Computed values

alpha-titanium monoxide, +1% (001) biaxial strain by DFT (PBEsol) (remark: doubtful) → electronic DOS in a window of about ±0.2 eV centered on the Fermi energy 0.408 states/eV per atom